crystal	system	theory	remark	result
70° asymmetric grain boundary (10 6̄ 4̄ 1)/(8 6̄ 2̄ 9̄) containing F solute atoms in close-packed hexagonal Ru	lowest arrangement found, 7.94 solute atoms per nm²	r2SCAN + Landauer transport	this method missed its lab check on pure metals' clean boundaries; the solute changed the boundary's structure; a lower structure may exist	ΔRA relative to the clean boundary 0.396 fΩ m²; area-specific resistance 1.16 fΩ m²; mean electron reflectance with the (10 6̄ 4̄ 1) grain as the incident side 62.3 %; mean electron reflectance with the (8 6̄ 2̄ 9̄) grain as the incident side 66.9 %; specific Landauer conductance (per unit area) 0.5588 ×10¹⁵ S/m²
interstitial C at the asymmetric 35.4° grain boundary (1 -4 1)/(-11 -4 5) (Σ27) in bcc Mo	site ranked 1 of 67 from the most stable by a learned potential, 0.79 solute atoms per nm²	r2SCAN + Landauer transport	this method missed its lab check on pure metals' clean boundaries; the solute changed the boundary's structure	ΔRA relative to the clean boundary 0.023 fΩ m²; area-specific resistance 0.967 fΩ m²; mean electron reflectance with the (1 4̄ 1) grain as the incident side 54.5 %; mean electron reflectance with the (1̄1 4̄ 5) grain as the incident side 53.8 %; specific Landauer conductance (per unit area) 0.5595 ×10¹⁵ S/m²
Ti solute at the Cu Σ5(310)[001] STGB (fcc)	substituting for Cu, 2.47 solute atoms per nm²	LAK + Landauer transport	the same calculation in r2SCAN missed its lab check on pure metals' clean boundaries; may not be converged	ΔRA relative to the clean boundary 0.307 fΩ m²; area-specific resistance 0.464 fΩ m²; average electron reflection coefficient 34.6 %; specific Landauer conductance (per unit area) 0.7465 ×10¹⁵ S/m²